First-principles data

At the r²SCAN level, a (116)-oriented surface of ZrTa$_{2}$Pd$_{9}$ in I4/mmm, No. 139 shows a surface energy of 1.95 J/m2. At the r²SCAN+rVV10 level, a (130)-oriented surface of Y$_{7}$HgS$_{5}$ in Cmcm, No. 63 shows a surface energy of 1.00 J/m2. At the r²SCAN+rVV10 level, the (001) surface of Ni8GaAs2 in Immm (no spin) shows a surface energy of 1.88 J/m2. According to r²SCAN+rVV10, the (110) surface of Rb3BP2 in C2/c has a surface energy of 0.31 J/m2. According to r²SCAN, a (103)-oriented surface of AuAsN$_{2}$ in I-42d, No. 122 (remark: perhaps lowered by a distortion) has a surface energy of 0.35 J/m2. According to r²SCAN, the (310) surface of Nd3Ni3Bi4 in I-43d (no spin) has a surface energy of 0.97 J/m2. At the r²SCAN level, the (20-21) surface of MgAl2Ge2 in P-3m1 shows a surface energy of 0.77 J/m2. According to r²SCAN, a (001)-oriented surface of LuPt in Pnma, No. 62 has a surface energy of 1.40 J/m2. According to r²SCAN+rVV10, the (0001) surface of Co3InSnS2 in R-3m (no spin) (remark: may be polar) has a surface energy of 1.24 J/m2. At the r²SCAN level, a (11-1)-oriented surface of Ni$_{3}$IrSi$_{4}$ in Pm, No. 6 (spin-paired calculation) shows a surface energy of 1.81 J/m2. At the r²SCAN level, a (11-1)-oriented surface of Ta$_{11}$PdSi$_{24}$ in C2, No. 5 shows a surface energy of 1.84 J/m2. According to r²SCAN, a (301)-oriented surface of Ti$_{2}$WB$_{2}$ in P4/mbm, No. 127 has a surface energy of 3.28 J/m2. According to r²SCAN, the (231) surface of Sr3Au8Sn3 in Pnnm has a surface energy of 0.70 J/m2. At the r²SCAN level, a (10-11)-oriented surface of Y$_{8}$ZnSc$_{18}$N$_{27}$ in P3m1, No. 156 shows a surface energy of 1.59 J/m2. At the r²SCAN level, the (001) surface of AgSn2Sb3 in Immm shows a surface energy of 0.32 J/m2. According to r²SCAN, a (102)-oriented surface of Dy$_{4}$RuTe in Pnma, No. 62 has a surface energy of 0.81 J/m2.